Calculated properties

Crystal	Space group	System	Theory	Remark	Result
Mn on an Al site at the Al-terminated θ-CuAl₂(001)/N-terminated WC-type TaN(0001) coincidence interface	-	substituting for Al 2.7 Å from the interface plane, one solute atom per 1.08 nm², matched at 3:15 surface cells, rotated by 15°, TaN strained by 0.1% and -3.7%	r2SCAN	not checked against measurements; an idealized interface, with no sites tried inside the TaN	segregation energy from a substitutional site in bulk CuAl2 (negative if bound) -0.28 eV
N-on-O substitutional defect near the amorphous Al₂O₃/amorphous InGaZnO₄ heterointerface	-	0.6 Å into the amorphous InGaZnO4 from interface 2, at a site bonded to 1 Al + 1 Ga + 1 In	HSE06	one site in one model	net spin moment (charge state -1) 0.00 μB; length of the N atom's shortest bond, to Al (charge state -1) 1.785 Å; intrinsic atomic orbital (IAO) charge of the N atom (charge state -1) -1.05 e
β-Si3N4	P63/m	interstitial H next to interstitial H, net spin 0 μB at charge +2 and 1 μB at charge +1	r2SCAN	one charge is never the lowest (negative U); the pair isn't bound at some charges; one vibration describes it poorly; from an extrapolated curve; such values missed their lab check	Huang Rhys factor (charge +1, from the geometry of charge +2) 27
fluorinated β-Ga2O3(010), with 11.6 F per nm²	-	ligand transfer F* + PCl3 → Cl* + PFCl2, which hands Cl to a top Ga atom (originally bonded to 3 F and 2 O), 1.37 nm² cell	r2SCAN+rVV10	the surface is metastable, as it has a lower form	length of the new Cl-Ga bond in the product 2.33 Å
SiO₂ on Si₀.₅Ge₀.₅(001) pseudomorphic to Si	-	Si atom (bonded to 3 O at 1.61 to 1.64 Å and 1 Si at 2.41 Å; 1.2 Å from the defect's centre; 3.3 Å into the amorphous SiO2 from the interface) at an O vacancy (charge 0; 2.7 Å into the amorphous SiO2 from the interface) in a stack	HSE06 ΔSCF	atoms' shifts narrowly missed their lab check; one small model of the interface; the alloy is an ordered stand-in; the frozen core made Si's shifts 12% too large in test molecules	core-level Si 2p binding-energy shift (relative to the same atom without the defect) -0.72 eV
H-terminated Ge(001)-(2×1)	-	reaction BH3(g) + H* → BH2* + H2(g) (exchange with a surface group; the two bonds swap partners) at a surface Sn atom next to Ge, 2.56 nm² cell	r2SCAN+rVV10	not checked against measurements	adsorption energy before reaction (negative if bound) -1.03 eV; reaction energy (from the separated reactants to the separated products) -0.01 eV; reaction energy (from the separated reactants to the adsorbed products, before desorption) -0.02 eV; desorption energy of the gaseous product 0.01 eV
tungsten	Pm3̄n, No. 223	vacancy-mediated iridium diffusion, on W's site, paired with a vacancy of W	RPBE on r2SCAN geometries	not checked against measurements	migration barrier (in all three dimensions) 3.34 eV; top of the highest hop in which the guest moves (above the lowest guest-vacancy pair) 3.24 eV; solute-vacancy binding energy (positive if they attract) 0.33 eV
sapphire (aluminum oxide)	-	carbon–lanthanum defect pair (CAl–LaAl), charge 0, spin 1/2, about C1 symmetry, nucleus: Al with 6 O at 1.83 to 1.98 Å, 2.67 Å from the atom with the most spin	r2SCAN on HSE06 geometries	the isotropic part lacks core polarization	isotropic ²⁷Al hyperfine coupling a 28.9 MHz; axial ²⁷Al hyperfine coupling b (A∥ = a + 2b) 2.19 MHz
tetragonal (P42/nmc) ZrO2 with Sn on 6.25% of the cation sites	-	clamped to the polar phase's (001) plane at -2% biaxial strain, in its own lowest orientation, one quasi-random Zr30Sn2O64 cell	HSE06 on r2SCAN+rVV10 geometries	not checked against measurements	computed band gap (counting any defect levels) 5.66 eV
reaction Rh(CH2CHCHCH2)(Cp)* → Rh(CH2CHCHCH2)* + (Cp)* on Rh(111) precovered with 10.2 O per nm²	-	1.57 nm² cell	optB88-vdW//rev-vdW-DF2	the same calculation in rev-vdW-DF2 missed its lab check on clean surfaces' barriers; the saddle has no imaginary mode on a rigid slab	energy of the transition state relative to the gas-phase reactant -1.49 eV; energy of the transition state less that on the clean surface, both relative to the gas 1.33 eV
gaseous BO	-	name: boron monoxide	binary-encounter-Bethe (BEB) theory on G0W0 levels//ωB97X-D3(BJ)	not checked against measurements	total electron-impact ionization cross section at 200 eV 2.67 Å²; total electron-impact ionization cross section at 500 eV 1.64 Å²; total electron-impact ionization cross section at 1000 eV 1.01 Å²
a regular O atom near the interface of SiO2 on the polar faces of 4H-SiC	-	0.9 Å into the amorphous SiO2 from interface 1, the Si face, (0001), of 4H-SiC against SiO2, total charge +1, reaction: H in a bond of the channel → H on the interface's O	r2SCAN + harmonic transition-state theory	one path at one site in one model; only H's modes are counted; no tunnelling; not checked against measurements	kinetic isotope effect on the reverse rate, hydrogen over deuterium (at 125 °C) 3.9; kinetic isotope effect on the reverse rate, hydrogen over deuterium (at 400 °C) 2.3